Relaxed structures from a DFT study of F at the coincidence interface of Al(111) with Ti-terminated TiN(111)

They can include metastable forms and reference structures, such as a clean host or a free molecule. Learned potentials proposed many of the starting structures, and made any amorphous part.

A slab (Al76FN36Ti48, net moment 7.2 μB), relaxed in r2SCAN with the first 37 atoms held:
161
Lattice="9.8873 2.4465 0 -7.0623 7.3394 0 0 0 34.39" pbc="T T F"
N 0.51 1.651 12.613
N 8.289 2.085 12.632
N -2.309 2.472 12.582
N 5.453 2.889 12.619
N 2.589 3.69 12.619
N -0.232 4.516 12.582
N -3.04 5.293 12.582
N 4.727 5.708 12.613
N -5.85 6.095 12.632
N 1.868 6.548 12.632
N -0.93 7.368 12.613
N -3.735 8.148 12.619
Ti 4.965 1.277 13.782
Ti 2.176 2.038 13.782
Ti -0.648 2.907 13.762
Ti 7.121 3.331 13.797
Ti -3.494 3.637 13.762
Ti 4.229 4.073 13.782
Ti 1.372 4.914 13.797
Ti -1.438 5.737 13.762
Ti -4.186 6.482 13.797
Ti 3.514 6.868 13.76
Ti -6.95 7.361 13.76
Ti 0.68 7.838 13.76
Al 3.79 2.463 16.039
Al 6.525 2.105 16.068
Al -1.913 2.465 16.087
Al 0.879 2.618 16.066
Al -0.423 4.862 16.087
Al 5.38 4.905 16.066
Al -3.244 4.954 16.087
Al 2.732 5.011 16.068
Al -1.952 7.204 16.066
Al -4.95 7.612 16.068
Al 9.144 2.447 16.217
Al 1.126 7.108 16.217
Al 3.923 7.62 16.217
Ti 0.024 0.018 6.502
Ti 4.966 1.243 6.5
Ti 2.143 2.056 6.5
Ti -0.682 2.871 6.501
Ti 7.084 3.28 6.501
Ti -3.509 3.687 6.501
Ti 4.259 4.094 6.5
Ti 1.436 4.91 6.501
Ti -1.389 5.728 6.501
Ti -4.214 6.543 6.501
Ti 3.553 6.948 6.502
Ti 0.728 7.766 6.502
N 1.673 0.423 7.645
N -1.152 1.24 7.643
N 6.616 1.65 7.645
N 3.79 2.463 7.647
N 0.965 3.279 7.644
N -1.86 4.094 7.641
N 5.908 4.502 7.644
N -4.687 4.908 7.643
N 3.081 5.317 7.645
N 0.258 6.135 7.643
N -2.567 6.949 7.644
N 2.377 8.172 7.644
Ti 3.319 0.832 8.864
Ti 0.497 1.647 8.862
Ti 8.265 2.056 8.864
Ti -2.329 2.462 8.86
Ti 5.438 2.871 8.864
Ti 2.612 3.687 8.865
Ti -0.212 4.505 8.86
Ti -3.04 5.316 8.86
Ti 4.729 5.723 8.862
Ti -5.863 6.13 8.864
Ti 1.904 6.543 8.864
Ti -0.919 7.359 8.862
N 0.029 0.014 10.134
N 4.968 1.244 10.135
N 2.145 2.052 10.135
N -0.678 2.871 10.124
N 7.089 3.282 10.13
N -3.51 3.683 10.125
N 4.256 4.093 10.135
N 1.431 4.912 10.131
N -1.391 5.729 10.125
N -4.214 6.536 10.131
N 3.549 6.945 10.134
N 0.729 7.77 10.134
Ti -1.146 1.236 11.402
Ti 6.621 1.66 11.4
Ti 3.79 2.462 11.402
Ti 0.968 3.274 11.397
Ti -1.86 4.093 11.385
Ti 5.904 4.5 11.397
Ti -4.693 4.903 11.403
Ti 3.07 5.315 11.4
Ti 0.258 6.141 11.403
Ti -2.565 6.952 11.397
Ti -5.383 7.752 11.4
Ti 2.377 8.171 11.407
Al -0.46 1.64 18.428
Al 5.19 1.626 18.42
Al 2.381 1.668 18.419
Al -1.856 4.092 18.416
Al 1.003 4.092 18.4
Al 3.819 4.089 18.42
Al 6.606 4.068 18.409
Al -0.436 6.52 18.426
Al -3.287 6.558 18.411
Al 5.215 6.559 18.429
Al 2.432 6.532 18.475
Al -6.108 6.587 18.483
Al 0.936 8.946 18.48
Al -0.439 3.269 20.697
Al 2.392 3.28 20.737
Al 5.199 3.282 20.735
Al 8.016 3.271 20.729
Al -4.673 5.737 20.747
Al -1.872 5.728 20.709
Al 0.969 5.715 20.72
Al 6.615 5.725 20.716
Al -3.282 8.18 20.74
Al 0.977 0.839 20.759
Al 3.81 5.728 20.753
Al -0.474 8.169 20.755
Al 2.383 8.171 20.751
Al -1.861 2.463 23.002
Al 0.979 2.462 23.026
Al 9.446 2.471 23.025
Al -0.465 4.91 22.968
Al 2.387 4.914 23.045
Al 0.957 7.357 23.021
Al 3.787 2.477 23.078
Al 6.583 2.481 23.059
Al -3.282 4.94 23.078
Al 5.208 4.923 23.064
Al -4.682 7.357 23.117
Al -1.898 7.385 23.056
Al 3.79 7.367 23.083
Al -0.499 6.52 25.244
Al -0.416 1.653 25.283
Al -1.847 4.086 25.299
Al 0.935 4.115 25.267
Al 6.645 4.115 25.341
Al 0.905 8.968 25.277
Al 2.403 1.668 25.412
Al 3.792 4.086 25.381
Al 2.362 6.546 25.351
Al 5.194 6.535 25.399
Al -6.155 6.583 25.433
Al 5.171 1.618 25.502
Al -3.307 6.525 25.546
Al -1.521 2.301 27.637
Al 2.199 3.763 27.636
Al -0.24 5.057 27.583
Al -0.312 7.764 27.605
Al -2.981 4.586 27.683
Al 1.867 9.332 27.714
Al 1.114 1.291 27.755
Al 6.204 3.029 27.769
Al 4.61 5.243 27.781
Al -5.358 5.711 27.864
Al 2.211 6.592 28.045
F -5.05 7.338 28.746

A slab (Al76FN36Ti48, net moment 7.2 μB), relaxed in r2SCAN with the first 37 atoms held:
161
Lattice="9.8873 2.4465 0 -7.0623 7.3394 0 0 0 34.39" pbc="T T F"
N 0.51 1.651 12.613
N 8.289 2.085 12.632
N -2.309 2.472 12.582
N 5.453 2.889 12.619
N 2.589 3.69 12.619
N -0.232 4.516 12.582
N -3.04 5.293 12.582
N 4.727 5.708 12.613
N -5.85 6.095 12.632
N 1.868 6.548 12.632
N -0.93 7.368 12.613
N -3.735 8.148 12.619
Ti 4.965 1.277 13.782
Ti 2.176 2.038 13.782
Ti -0.648 2.907 13.762
Ti 7.121 3.331 13.797
Ti -3.494 3.637 13.762
Ti 4.229 4.073 13.782
Ti 1.372 4.914 13.797
Ti -1.438 5.737 13.762
Ti -4.186 6.482 13.797
Ti 3.514 6.868 13.76
Ti -6.95 7.361 13.76
Ti 0.68 7.838 13.76
Al 3.79 2.463 16.039
Al 6.525 2.105 16.068
Al -1.913 2.465 16.087
Al 0.879 2.618 16.066
Al -0.423 4.862 16.087
Al 5.38 4.905 16.066
Al -3.244 4.954 16.087
Al 2.732 5.011 16.068
Al -1.952 7.204 16.066
Al -4.95 7.612 16.068
Al 9.144 2.447 16.217
Al 1.126 7.108 16.217
Al 3.923 7.62 16.217
Ti 0.024 0.018 6.502
Ti 4.966 1.243 6.5
Ti 2.143 2.056 6.5
Ti -0.682 2.871 6.501
Ti 7.084 3.28 6.501
Ti -3.51 3.687 6.501
Ti 4.259 4.094 6.5
Ti 1.436 4.91 6.502
Ti -1.39 5.728 6.501
Ti -4.214 6.543 6.502
Ti 3.553 6.948 6.502
Ti 0.728 7.766 6.502
N 1.673 0.423 7.646
N -1.152 1.24 7.643
N 6.615 1.65 7.645
N 3.789 2.463 7.647
N 0.965 3.279 7.644
N -1.86 4.094 7.642
N 5.908 4.502 7.644
N -4.687 4.908 7.643
N 3.081 5.317 7.646
N 0.258 6.135 7.643
N -2.567 6.949 7.645
N 2.377 8.172 7.644
Ti 3.319 0.832 8.865
Ti 0.497 1.647 8.862
Ti 8.265 2.057 8.863
Ti -2.329 2.462 8.86
Ti 5.438 2.871 8.864
Ti 2.612 3.687 8.865
Ti -0.212 4.505 8.861
Ti -3.04 5.317 8.861
Ti 4.729 5.723 8.862
Ti -5.863 6.13 8.864
Ti 1.904 6.543 8.864
Ti -0.919 7.359 8.862
N 0.029 0.014 10.134
N 4.968 1.244 10.135
N 2.145 2.052 10.135
N -0.679 2.871 10.124
N 7.089 3.282 10.131
N -3.511 3.683 10.125
N 4.256 4.093 10.135
N 1.431 4.912 10.131
N -1.391 5.729 10.124
N -4.214 6.536 10.131
N 3.549 6.945 10.135
N 0.729 7.77 10.134
Ti -1.146 1.236 11.402
Ti 6.62 1.66 11.4
Ti 3.79 2.463 11.402
Ti 0.968 3.274 11.398
Ti -1.86 4.094 11.385
Ti 5.903 4.5 11.397
Ti -4.692 4.904 11.402
Ti 3.07 5.315 11.401
Ti 0.258 6.141 11.402
Ti -2.565 6.953 11.397
Ti -5.383 7.753 11.401
Ti 2.377 8.171 11.407
Al 5.18 1.646 18.424
Al -0.47 1.654 18.433
Al 2.361 1.675 18.417
Al -1.865 4.102 18.42
Al 0.987 4.107 18.404
Al 3.8 4.099 18.43
Al 6.592 4.08 18.418
Al -0.446 6.541 18.429
Al -3.301 6.569 18.4
Al 5.201 6.564 18.433
Al 2.42 6.544 18.489
Al -6.122 6.59 18.485
Al 0.927 8.96 18.492
Al -0.47 3.302 20.716
Al 5.178 3.292 20.747
Al 7.995 3.298 20.73
Al -4.704 5.741 20.738
Al -1.881 5.746 20.7
Al 0.94 5.738 20.747
Al 6.593 5.734 20.715
Al -3.295 8.186 20.721
Al 0.939 0.868 20.752
Al 2.355 3.306 20.751
Al 3.79 5.726 20.762
Al -0.47 8.175 20.773
Al 2.356 8.192 20.777
Al -1.905 2.503 23.044
Al 3.738 2.456 23.034
Al -0.475 4.946 23.049
Al -3.282 4.951 23.018
Al -4.726 7.37 23.041
Al -1.88 7.388 23.048
Al 0.905 2.487 23.052
Al 6.574 2.502 23.055
Al 9.398 2.503 23.054
Al 2.331 4.938 23.059
Al 5.165 4.937 23.084
Al 0.966 7.381 23.115
Al 3.749 7.383 23.054
Al 2.272 1.619 25.33
Al 5.153 1.666 25.343
Al 3.702 4.003 25.299
Al -1.898 4.155 25.342
Al -3.274 6.597 25.323
Al 5.227 6.661 25.297
Al -0.541 1.699 25.38
Al 0.903 4.128 25.362
Al 6.555 4.132 25.389
Al -6.194 6.557 25.361
Al -0.411 6.585 25.361
Al 0.921 9.042 25.376
F 3.61 5.818 26.058
Al -3.376 8.193 27.649
Al 0.85 0.895 27.682
Al -0.587 3.301 27.673
Al 2.315 3.3 27.654
Al 5.106 3.34 27.661
Al 0.803 5.704 27.692
Al -4.758 5.782 27.657
Al -1.932 5.804 27.673
Al 6.52 5.799 27.661
Al -0.532 8.262 27.66
Al 2.239 8.331 27.696
Al 3.58 5.871 27.995

A slab (Al77FN36Ti48, net moment 7.2 μB), relaxed in r2SCAN with the first 37 atoms held:
162
Lattice="9.8873 2.4465 0 -7.0623 7.3394 0 0 0 34.39" pbc="T T F"
N 0.51 1.651 12.613
N 8.289 2.085 12.632
N -2.309 2.472 12.582
N 5.453 2.889 12.619
N 2.589 3.69 12.619
N -0.232 4.516 12.582
N -3.04 5.293 12.582
N 4.727 5.708 12.613
N -5.85 6.095 12.632
N 1.868 6.548 12.632
N -0.93 7.368 12.613
N -3.735 8.148 12.619
Ti 4.965 1.277 13.782
Ti 2.176 2.038 13.782
Ti -0.648 2.907 13.762
Ti 7.121 3.331 13.797
Ti -3.494 3.637 13.762
Ti 4.229 4.073 13.782
Ti 1.372 4.914 13.797
Ti -1.438 5.737 13.762
Ti -4.186 6.482 13.797
Ti 3.514 6.868 13.76
Ti -6.95 7.361 13.76
Ti 0.68 7.838 13.76
Al 3.79 2.463 16.039
Al 6.525 2.105 16.068
Al -1.913 2.465 16.087
Al 0.879 2.618 16.066
Al -0.423 4.862 16.087
Al 5.38 4.905 16.066
Al -3.244 4.954 16.087
Al 2.732 5.011 16.068
Al -1.952 7.204 16.066
Al -4.95 7.612 16.068
Al 9.144 2.447 16.217
Al 1.126 7.108 16.217
Al 3.923 7.62 16.217
Ti 0.024 0.018 6.502
Ti 4.966 1.243 6.5
Ti 2.143 2.056 6.5
Ti -0.682 2.872 6.501
Ti 7.084 3.28 6.501
Ti -3.509 3.687 6.501
Ti 4.259 4.094 6.5
Ti 1.436 4.91 6.501
Ti -1.39 5.728 6.501
Ti -4.214 6.543 6.501
Ti 3.553 6.948 6.502
Ti 0.728 7.766 6.502
N 1.673 0.423 7.645
N -1.152 1.24 7.643
N 6.616 1.65 7.645
N 3.79 2.463 7.647
N 0.965 3.279 7.644
N -1.86 4.094 7.641
N 5.908 4.502 7.644
N -4.687 4.908 7.643
N 3.081 5.317 7.645
N 0.258 6.135 7.643
N -2.567 6.949 7.644
N 2.377 8.172 7.644
Ti 3.319 0.832 8.865
Ti 0.497 1.647 8.862
Ti 8.265 2.056 8.864
Ti -2.329 2.462 8.86
Ti 5.438 2.871 8.865
Ti 2.612 3.687 8.865
Ti -0.212 4.505 8.86
Ti -3.04 5.316 8.86
Ti 4.729 5.723 8.862
Ti -5.863 6.13 8.863
Ti 1.904 6.543 8.864
Ti -0.919 7.359 8.862
N 0.029 0.014 10.134
N 4.968 1.244 10.135
N 2.145 2.052 10.135
N -0.679 2.871 10.124
N 7.09 3.282 10.13
N -3.51 3.683 10.125
N 4.256 4.093 10.135
N 1.431 4.912 10.131
N -1.392 5.729 10.125
N -4.214 6.536 10.131
N 3.549 6.945 10.134
N 0.729 7.77 10.134
Ti -1.146 1.236 11.402
Ti 6.62 1.66 11.4
Ti 3.79 2.462 11.402
Ti 0.968 3.274 11.397
Ti -1.86 4.093 11.385
Ti 5.904 4.5 11.398
Ti -4.693 4.903 11.402
Ti 3.07 5.315 11.4
Ti 0.258 6.141 11.402
Ti -2.565 6.952 11.397
Ti -5.383 7.753 11.401
Ti 2.377 8.171 11.407
Al 5.18 1.634 18.422
Al -0.46 1.653 18.429
Al 2.373 1.672 18.422
Al -1.863 4.098 18.418
Al 0.989 4.102 18.409
Al 3.807 4.094 18.421
Al 6.6 4.074 18.407
Al -0.446 6.53 18.43
Al -3.294 6.563 18.407
Al 5.207 6.563 18.428
Al 2.421 6.538 18.484
Al -6.116 6.589 18.482
Al 0.929 8.955 18.484
Al -0.462 3.297 20.712
Al 2.369 3.296 20.736
Al 5.185 3.29 20.725
Al 8.006 3.293 20.725
Al -4.691 5.744 20.73
Al -1.881 5.735 20.706
Al 0.948 5.735 20.74
Al 3.792 5.735 20.748
Al 6.604 5.734 20.705
Al -3.294 8.185 20.732
Al 0.957 0.857 20.751
Al -0.479 8.176 20.754
Al 2.362 8.184 20.76
Al -1.894 2.507 23.041
Al 0.941 2.493 23.039
Al 6.586 2.492 23.045
Al 9.422 2.495 23.041
Al -3.305 4.946 23.041
Al -0.479 4.932 23.037
Al 2.345 4.937 23.047
Al 5.176 4.939 23.047
Al -1.89 7.381 23.046
Al 3.763 7.382 23.049
Al 3.763 2.493 23.05
Al -4.696 7.38 23.059
Al 0.923 7.374 23.056
Al -0.502 1.702 25.321
Al 2.35 1.675 25.341
Al 5.183 1.691 25.335
Al 0.932 4.131 25.343
Al 3.761 4.12 25.341
Al 6.587 4.138 25.33
Al 5.171 6.57 25.335
Al 0.946 9.017 25.337
Al -1.895 4.162 25.351
Al -6.118 6.588 25.355
Al -3.289 6.567 25.391
Al -0.502 6.565 25.37
Al 2.348 6.578 25.353
Al 0.814 0.968 27.601
Al -0.522 3.391 27.637
Al 6.577 5.738 27.638
Al -0.453 8.209 27.639
Al 2.347 3.282 27.668
Al 5.157 3.327 27.679
Al 7.951 3.282 27.651
Al -4.709 5.704 27.685
Al 3.734 5.748 27.677
Al 0.929 5.772 27.655
Al -3.256 8.236 27.676
Al 2.415 8.235 27.685
F -3.706 6.815 28.801

A slab (Al76FN36Ti48, net moment 7.2 μB), relaxed in r2SCAN with the first 37 atoms held:
161
Lattice="9.8873 2.4465 0 -7.0623 7.3394 0 0 0 34.39" pbc="T T F"
N 0.51 1.651 12.613
N 8.289 2.085 12.632
N -2.309 2.472 12.582
N 5.453 2.889 12.619
N 2.589 3.69 12.619
N -0.232 4.516 12.582
N -3.04 5.293 12.582
N 4.727 5.708 12.613
N -5.85 6.095 12.632
N 1.868 6.548 12.632
N -0.93 7.368 12.613
N -3.735 8.148 12.619
Ti 4.965 1.277 13.782
Ti 2.176 2.038 13.782
Ti -0.648 2.907 13.762
Ti 7.121 3.331 13.797
Ti -3.494 3.637 13.762
Ti 4.229 4.073 13.782
Ti 1.372 4.914 13.797
Ti -1.438 5.737 13.762
Ti -4.186 6.482 13.797
Ti 3.514 6.868 13.76
Ti -6.95 7.361 13.76
Ti 0.68 7.838 13.76
Al 3.79 2.463 16.039
Al 6.525 2.105 16.068
Al -1.913 2.465 16.087
Al 0.879 2.618 16.066
Al -0.423 4.862 16.087
Al 5.38 4.905 16.066
Al -3.244 4.954 16.087
Al 2.732 5.011 16.068
Al -1.952 7.204 16.066
Al -4.95 7.612 16.068
Al 9.144 2.447 16.217
Al 1.126 7.108 16.217
Al 3.923 7.62 16.217
Ti 0.024 0.018 6.502
Ti 4.966 1.243 6.5
Ti 2.143 2.056 6.5
Ti -0.682 2.872 6.501
Ti 7.084 3.28 6.501
Ti -3.509 3.687 6.501
Ti 4.259 4.094 6.5
Ti 1.436 4.91 6.501
Ti -1.39 5.728 6.501
Ti -4.214 6.543 6.502
Ti 3.554 6.948 6.503
Ti 0.728 7.766 6.502
N 1.673 0.423 7.646
N -1.152 1.24 7.643
N 6.616 1.65 7.645
N 3.79 2.463 7.647
N 0.965 3.279 7.644
N -1.86 4.094 7.641
N 5.908 4.502 7.645
N -4.687 4.908 7.643
N 3.081 5.317 7.645
N 0.258 6.135 7.643
N -2.567 6.949 7.645
N 2.377 8.172 7.644
Ti 3.319 0.832 8.865
Ti 0.497 1.647 8.862
Ti 8.265 2.056 8.864
Ti -2.329 2.462 8.86
Ti 5.438 2.871 8.865
Ti 2.612 3.687 8.865
Ti -0.212 4.505 8.86
Ti -3.04 5.317 8.86
Ti 4.729 5.723 8.862
Ti -5.863 6.13 8.864
Ti 1.904 6.543 8.864
Ti -0.919 7.359 8.862
N 0.029 0.014 10.134
N 4.968 1.244 10.135
N 2.145 2.052 10.135
N -0.679 2.871 10.125
N 7.09 3.282 10.131
N -3.51 3.683 10.125
N 4.256 4.093 10.135
N 1.431 4.912 10.131
N -1.391 5.729 10.125
N -4.214 6.536 10.131
N 3.549 6.945 10.134
N 0.729 7.77 10.134
Ti -1.146 1.236 11.402
Ti 6.62 1.66 11.4
Ti 3.79 2.462 11.402
Ti 0.968 3.274 11.397
Ti -1.861 4.093 11.385
Ti 5.904 4.5 11.397
Ti -4.693 4.903 11.402
Ti 3.07 5.315 11.4
Ti 0.258 6.141 11.402
Ti -2.565 6.953 11.397
Ti -5.383 7.752 11.4
Ti 2.377 8.171 11.407
Al -0.458 1.646 18.432
Al 5.189 1.633 18.416
Al 2.376 1.671 18.42
Al -1.861 4.093 18.423
Al 0.994 4.099 18.411
Al 3.815 4.09 18.419
Al 6.607 4.071 18.411
Al -0.434 6.522 18.43
Al -3.287 6.559 18.409
Al 5.213 6.555 18.43
Al 2.43 6.532 18.483
Al -6.108 6.584 18.487
Al 0.939 8.952 18.483
Al -0.453 3.285 20.715
Al 2.376 3.289 20.739
Al 5.199 3.279 20.728
Al 8.015 3.283 20.735
Al -4.672 5.727 20.742
Al -1.868 5.721 20.719
Al 0.958 5.723 20.745
Al 6.619 5.724 20.716
Al -3.278 8.176 20.737
Al -0.464 8.166 20.748
Al 0.959 0.846 20.76
Al 3.799 5.722 20.75
Al 2.371 8.173 20.764
Al 0.946 2.479 23.036
Al 3.775 2.473 23.04
Al 6.605 2.482 23.05
Al -0.461 4.927 23.049
Al 5.191 4.926 23.044
Al 3.792 7.366 23.034
Al -1.875 2.497 23.056
Al 9.433 2.494 23.058
Al -3.269 4.917 23.068
Al 2.351 4.917 23.053
Al -4.679 7.363 23.05
Al -1.863 7.371 23.053
Al 0.944 7.368 23.061
Al 5.179 1.644 25.325
Al 2.346 1.674 25.334
Al 3.754 4.109 25.313
Al 6.588 4.08 25.312
Al -6.113 6.584 25.334
Al 2.375 6.566 25.308
Al -0.486 1.701 25.369
Al -1.867 4.11 25.432
Al 0.898 4.106 25.395
Al -3.274 6.527 25.374
Al -0.491 6.537 25.398
Al 5.206 6.568 25.366
Al 0.954 9.003 25.351
Al 0.917 0.92 27.641
Al 2.327 3.319 27.636
Al 5.137 3.298 27.646
Al 6.585 5.648 27.645
Al 3.785 5.739 27.584
Al 1.041 5.83 27.611
Al -3.287 8.223 27.615
Al 8.01 3.314 27.667
Al -4.645 5.822 27.676
Al -0.434 8.214 27.661
Al 2.47 8.212 27.666
F -3.437 4.748 28.65
